First-principles data

B-Ta2O5 in C2/c, W on Ta's site
functional: HSE06
0–0 transition energy for hole capture starting from charge state 0: 3.68 eV
relaxation energy E_rel (hole capture, initial charge 0): 0.97 eV
average phonon energy for hole capture in charge state 0: 91 meV
S (Huang–Rhys, lower bound) for h⁺ capture at q = 0: 10.6
classical barrier for nonradiative hole capture in charge state 0: 1.91 eV
PL peak position for radiative hole capture by the 0 charge state: 2.72 eV

aqueous [Cu(NCS)(H2O)3], distorted tetrahedral, singlet, ligand bound by 1 N; ligand, in any protonation state: thiocyanate
functional: ωB97M-V/SMD//B3LYP-D4 with no outer waters
intrinsic atomic orbital (IAO) charge of the Cu atom: 0.73 e
NCS ligand charge (IAO): -0.88 e
mean net charge per inner-sphere water molecule in the intrinsic atomic orbital basis: 0.05 e
max q_IAO(H): 0.426 e

amorphous In-Ga-Zn oxide (In:Ga:Zn = 4:1:1), O atom (bonded to 1 In, 1 Ga and 2 Zn at 1.89 to 2.24 Å), defect-free, quenched sample 4
functional: HSE06 on r2SCAN geometries
remark: such values missed their lab check; a learned potential made the glass; the sign means little, as η is near 1
¹⁷O NMR quadrupolar coupling parameter C_Q: -2.08 MHz

gas-phase reaction Ti(MeCp)F3 → Ti(MeCp)F2 + F
functional: ωB97M-V//PBE0-D3(BJ)
enthalpy of bond dissociation at 298 K: 506.4 kJ mol⁻¹
ΔG (298 K, 1 bar): 461 kJ mol⁻¹
ΔG (500 K, 1 bar): 431 kJ mol⁻¹
ΔG (700 K, 1 bar): 401 kJ mol⁻¹

single S atom on a pristine freestanding h-BN monolayer, at the penetration transition state
functional: r2SCAN+rVV10
remark: bonds of the sheet break open
distance to the membrane center plane: 1.27 Å
Bader charge on S: -0.46 e
magnetic moment in the PAW sphere of S: 0.00 μB
distance from the guest S to the nearest B atom in the sheet: 1.76 Å
distance from the guest S to the nearest N atom in the sheet: 1.87 Å
maximum displacement d_max of any atom in the sheet: 2.21 Å

dangling bond of N3≡Ga• type near the SiO2 interface with both polar faces of GaN, 0.7 Å into the GaN from interface 1, the Ga face, (0001), of GaN against SiO2, total charge 0, reaction: Ga-H + HF → Ga-F + H2
functional: RPBE
remark: one path at one site in one model; the H2 is bound to the site; an end point may not be fully relaxed; more than one step, with one saddle converged; the path dips below its end; not checked against measurements
reverse activation energy: 0.84 eV

Ni substituting for one Si atom at a depth of 4.4 Å in Co/Si-terminated CoSi(100)
functional: r2SCAN+rVV10 on rescaled rev-vdW-DF2 geometries
remark: the same calculation in rev-vdW-DF2 missed its lab check on pure metals; the slab may have a lower magnetic state; the clean slab may be magnetic
substitutional defect formation energy E_f (μ_Ni from ferromagnetic bulk Ni, μ_Si from bulk Si): 1.79 eV

an isolated pair of neutral Al and Fe atoms, lowest electronic state found, relative to the separate atoms
functional: scalar-relativistic PBE0
remark: not checked against measurements
interatomic potential energy U(r) at r = 1 Å: 56.32 eV
interatomic potential energy U(r) at r = 1.1 Å: 35.60 eV
interatomic potential energy U(r) at r = 1.2 Å: 22.64 eV
interatomic potential energy U(r) at r = 1.3 Å: 14.60 eV
interatomic potential energy U(r) at r = 1.4 Å: 9.467 eV
interatomic potential energy U(r) at r = 1.5 Å: 5.907 eV

uncovered (100) face of Si0.5Ge0.5, reconstructed into asymmetric dimers with primitive (2×2) periodicity, surface Si atom (bonded to 3 Si and Ge, and to Al of the adsorbate; 1.8 Å below the adsorbate-free surface's top heavy atom) beside reacted AlMe3 (split into C2H6Al (on Ge and Si) and CH3 (on Si)), adsorbed at an areal density of 0.82/nm²
functional: r2SCAN+rVV10
remark: one random arrangement of the alloy; other products may be lower
smallest bond length d(Si–Si): 2.35 Å
longest Si–Si bond: 2.42 Å
d_Si-Ge: 2.57 Å
interatomic distance of the Si-Al bond (substrate to adsorbate): 2.55 Å

gaseous Rh(MeCp)⁻, quartet, anion of: (methylcyclopentadienyl)rhodium
functional: ωB97X-D3(BJ)
zero-point energy: 2.997 eV

the reaction Hacac* → acac* + H* on Ru/Si-terminated CsCl-type RuSi(110), Hacac: acetylacetone (enol), acac: acetylacetonate
functional: r2SCAN+rVV10//rev-vdW-DF2
remark: not checked against measurements
ΔE_r (each adsorbed species calculated separately): -0.20 eV

Ir(111), with a quarter layer of O in fcc hollows (2×2), surface O atom (bonded to Ir, and to C and Al of the adsorbate; 0.9 Å above the adsorbate-free surface's top heavy atom) beside reacted AlHMe2 (split into CH3Al (on Ir and O), H (on Ir) and CH3 (on O)), coverage 0.98 per nm²
functional: PBEsol ΔSCF on r2SCAN+rVV10 geometries
remark: its lab check passed, but had no case like this; other products may be lower
E_B(O 1s) (E_F = 0, calibrated to one experimental line): 531.31 eV